| compound | space group | system | functional | remark | zero-phonon energy for electron capture at a centre of charge 0 [eV] | lattice relaxation energy for electron capture by the 0 charge state [eV] | mean phonon energy of the q → q − 1 electron-capture transition with q = 0 [meV] | lower limit on the Huang–Rhys factor for electron capture by a center of charge 0 | classical barrier height E$_{b}$ for radiationless electron capture at defect charge 0 [eV] | emission peak energy for radiative electron capture in charge state 0 [eV] |
|---|---|---|---|---|---|---|---|---|---|---|
| orthorhombic strontium thioaluminate (SrAl$_{2}$S$_{4}$) | #70 | Mg dopant on an Al site, 32h position, fractional coordinates 0.08, 0.3, 0.25 | r2SCAN with HSE06 band edges | further charges may be stable | 3.73 | 0.84 | 34 | 24.9 | 2.51 | 2.90 |